We ran PET-MAD-S 1.6 (machine-learned potential) on a (101)-oriented surface of Ta-W-Mo compound Ta3WMo2 [P4/mmm, no. 123] (film thickness 6.1 Å) and found that its surface energy σ is 3.38 J/m².
When a (110)-oriented surface of Ta-Mo compound TaMo [P4mm, no. 99] (film thickness 9.0 Å) is calculated with SG4 (remark: doubtful: it includes the strain energy of another functional's geometry), the surface energy σ is 3.04 J/m².
We ran MACE-MPA-0 (machine-learned potential) on a (100)-oriented surface of thallium manganese tin telluride Tl2MnSnTe4 [I-42m, no. 121] (film thickness 12.6 Å) (remark: not the ground state) and found that its surface energy σ is 0.09 J/m².
When the (100) surface of EuCoO3 [Pnma] (10.6 Å film) is calculated with CHGNet 0.3.0 (machine-learned potential), the surface energy σ is 0.48 J/m².
When F1 O4 Rb3 (100) [I4/mmm, no. 139] (film thickness 10.1 Å) is calculated with DFT (LDA) (remark: doubtful: it includes the strain energy of another functional's geometry), the surface energy σ is 0.40 J/m².
When sodium carbodiimide (010) [C2/m, no. 12] (film thickness 19.8 Å) is calculated with DFT (r2SCAN), the surface energy σ is 0.35 J/m².
We ran hybrid DFT (HSE06) on a (010)-oriented surface of Ca-Mn-Bi compound CaMn2Bi2 [P2_1/m, no. 11] (film thickness 8.1 Å) (remark: not the ground state; doubtful: it includes the strain energy of another functional's geometry) and found that its surface energy σ is 0.65 J/m².
We ran hybrid DFT (HSE06) on a (001)-oriented surface of Ba-Ir-In compound BaIr4In6 [I-42m, no. 121] (film thickness 9.9 Å) (remark: doubtful: it includes the strain energy of another functional's geometry) and found that its surface energy σ is 1.25 J/m².
We ran DFT (PBEsol) on a (010)-oriented surface of Co-Pt-Cu compound Co2Pt2Cu [Imm2, no. 44] (film thickness 7.2 Å) and found that its surface energy σ is 2.23 J/m².
We ran BEEF-vdW on the (100) surface of Nb2VSi2 [P4/mbm] (13.0 Å film) (remark: doubtful: it includes the strain energy of another functional's geometry) and found that its surface energy σ is 2.68 J/m².
When a (110)-oriented surface of Ca-Pd compound Ca2Pd3 [Cmce, no. 64] (film thickness 7.0 Å) is calculated with DFT (PBEsol), the surface energy σ is 1.26 J/m².
We ran DFT (r2SCAN) on a (111)-oriented surface of nickel zinc carbide Ni6Zn2C [Fm-3m, no. 225] (film thickness 12.5 Å) and found that its surface energy σ is 2.15 J/m².
We ran PET-MAD-S 1.6 (machine-learned potential) on a (100)-oriented surface of Nb-Pd compound NbPd7 [I4/mmm, no. 139] (film thickness 3.9 Å) and found that its surface energy σ is 1.87 J/m².
We ran PET-OMat-S (machine-learned potential) on a (100)-oriented surface of Nb-W-Mo compound Nb2W2Mo3 [C2/m, no. 12] (film thickness 9.9 Å) and found that its surface energy σ is 2.93 J/m².
We ran PET-OMat-S (machine-learned potential) on Ba1 Se2 Te1 (001) [C2/c, no. 15] (film thickness 14.4 Å) and found that its surface energy σ is 0.16 J/m².
We ran SevenNet-0 (machine-learned potential) on Ag2 Ge1 Hg1 S2 Te2 (110) [Fmm2, no. 42] (film thickness 15.0 Å) and found that its surface energy σ is 0.17 J/m².